Calculated properties

Nitrogen substituting for sulfur (NS) in monoclinic LaInGeS<sub>4</sub> (space group P2<sub>1</sub>) (Wyckoff site 2a, (x, y, z) = (0.01, 0.26, 0.78), atomic chemical potentials minimizing the defect formation energy) was studied in r2SCAN+rVV10 with HSE06 band edges, where its defect formation energy at the valence band maximum (q = +1) equals 1.22 eV and its defect formation energy at the valence band maximum (q = -1) equals 2.93 eV.

a (111)-oriented tetragonal lanthanum diselenide surface (space group P4/nmm) (La-terminated, with Se beneath) was studied in r2SCAN+rVV10, where its average surface stress (f<sub>xx</sub> + f<sub>yy</sub>)/2 (positive in tension) equals 1.5 N/m.

C on O's site next to S on O's site in monoclinic HfO2 (space group P21/c) was studied in HSE (remark: the host may rearrange around C_O–S_O(+8); C_O–S_O(+8) may not be converged; a level of C_O–S_O may be missing; shallow levels aren't counted), where its q<sub>max</sub> (most positive stable charge) equals 8 e.

The fluorine–carbon complex (FO–CO) in low quartz (silicon(IV) oxide) was studied in HSE (remark: the host may rearrange around C_O–F_O(+3); C_O–F_O(+3) may not be converged), where its binding energy of the complex (Fermi energy at the valence band edge, energy cost of separating the pair) equals -1.23 eV.

A hydrogen interstitial (H<sub>i</sub>) in cubic MgHg<sub>3</sub>Se<sub>4</sub> (space group P-43m) (at the chemical potential limit most favorable to the defect) was studied in r2SCAN+rVV10 with HSE06 band edges, where its defect formation enthalpy with the Fermi energy at midgap equals 0.83 eV.

Nitrogen substituting for oxygen (NO) in monoclinic BaSc<sub>2</sub>Si<sub>3</sub>O<sub>10</sub> (space group P2<sub>1</sub>/m) (4f site at (0.46, 0.14, 0.17)) was studied in HSE (remark: further charges may be stable), where its trap level E<sub>t</sub> − E<sub>v</sub> (1−/0) equals 2.47 eV and its trap depth E<sub>c</sub> − E<sub>t</sub> (1−/0) equals 4.37 eV.

a (01-12)-oriented rhombohedral trinickel disulphide surface (terminated by a half layer of Ni, with Ni and 2 S beneath) was studied in r²SCAN, where its average surface energy equals 1.00 J m⁻² and its isotropic part of the mean tensile surface stress equals -0.3 N/m.

Within r2SCAN with HSE06 band edges, a copper vacancy (VCu) in tetragonal CuGa<sub>3</sub>As<sub>2</sub>Se<sub>2</sub> (space group P-4m2) (at the chemical potential limit most favorable to the defect) is found to have a defect formation energy at the valence band maximum (q = 0) of 0.59 eV and a defect formation energy at the valence band maximum (q = -1) of 0.65 eV.

N vacancy in Hf2(CN2)N2 (space group P-3m1) (site 2d at 1/3 2/3 0.61) was studied in r2SCAN with HSE06 band edges (remark: further charges may be stable), where its 0–0 transition energy for electron capture starting from charge state +2 equals 2.05 eV, its Franck–Condon shift for electron capture at charge +2 equals 0.66 eV, its mean energy of the phonons coupled to electron capture by a center of charge +2 equals 49 meV, its lower bound to the Huang-Rhys S factor for electron capture at a centre in charge state +2 equals 13.4, its classical activation energy for non-radiative electron capture by a centre of charge +2 equals 0.73 eV and its emission peak energy for radiative electron capture in charge state +2 equals 1.39 eV.

Within r2SCAN+rVV10, a random alloy of HgTe0.114S0.886 (space group F-43m) is found to have a mixing energy of 8.3 meV atom⁻¹, a regular-solution coefficient of the mixing energy of 0.164 eV per shared site, a calculated density of 7.64 g/cm³ and a deviation from Vegard's law, (V − V<sub>Vegard</sub>)/V<sub>Vegard</sub> of -0.3 %.

Within HSE, oxygen substituting for fluorine (OF) in tetragonal magnesium difluoride is found to have a luminescence band width at 300 K for capture of a hole by the defect with charge -1 of 0.86 eV.

Within r²SCAN, a (112)-oriented orthorhombic anhydrous cadmium sulfate surface (space group Cmcm) (O-terminated, with O and O beneath) is found to have a surface energy per unit area of 0.51 J m⁻².

The random-alloy phase of BaNb<sub>0.75</sub>Ti<sub>0.25</sub>O<sub>3</sub> (space group Pm-3m) was studied in r²SCAN, where its mean nearest-neighbour Nb–O distance equals 2.04 angstrom and its mean nearest-neighbour Ti–O distance equals 2.03 angstrom.

A silver vacancy (VAg) in monoclinic AgMoO<sub>2</sub>(PO<sub>4</sub>) (space group P2<sub>1</sub>/c) (Wyckoff position 4e at (0.08, 0.21, 0.13)) was studied in r2SCAN with HSE06 band edges (remark: further charges may be stable), where its number of unpaired electrons (q = 0) equals 1 and its number of unpaired electrons (q = -1) equals 0.00.

Within HSE, chlorine substituting for oxygen (Cl<sub>O</sub>) in rhombohedral barium orthovanadate (space group R-3m) (on the 6c site with fractional coordinates (0, 0, 0.33)) is found to have a trap level E<sub>t</sub> − E<sub>v</sub> (0/1+) of 3.22 eV and a trap depth E<sub>c</sub> − E<sub>t</sub> (0/1+) of 2.17 eV.

a (20-1)-oriented monoclinic AgCoTe<sub>4</sub> surface (space group C2/m) (terminated by a half layer of Ag, with Te beneath) was studied in r2SCAN+rVV10, where its perpendicular relaxation of the outermost silver atoms away from the slab's central plane equals -0.10 angstrom.